transition-state theory on r²SCAN+rVV10 gives the reaction O-H* + HfCp(OMe)3 → O-Hf(OMe)3* + CpH (HfCp(OMe)3 = (cyclopentadienyl)trimethoxohafnium) at a full inhibitor layer of acetic acid (bound by AcOH + OH* → C2H3O2* + H2O; 6.7 per nm²), less one molecule per cell, on amorphous HfO₂ surface bearing 6.7 OH groups per nm² (1.19 nm² supercell, gas pressure 10 Pa) (remark: not checked against measurements; a surface atom is drawn up, over an unknown barrier; an unconfirmed saddle; one patch of a glass that a learned potential made; with estimated vibrations) a log10(r_net / s⁻¹) per site at 150 °C, competing reactions neglected of -15.7, a log10(r_net / s⁻¹) per site at 250 °C, competing reactions neglected of -14.1 and a log10(r_net / s⁻¹) per site at 350 °C, competing reactions neglected of -13.0.